Simulation summary

r2SCAN predicts that a phosphorus atom occupying an arsenic lattice site (P_As) in YPdAs (P4/nmm) (1 out of 8) has a substitutional energy of -0.06 eV.
BEEF-vdW gives a copper atom occupying a palladium lattice site (Cu_Pd) in Pd4NiAlP (P4/mmm) (1 out of 16) (remark: doubtful: it includes the strain energy of another functional's geometry) a substitutional energy of 0.73 eV.